DFT results

Q: What does r2SCAN+rVV10 give for O2SrTl2 in R-3m, #166?
A: The shear modulus is 21 GPa and the Young's modulus is 53 GPa.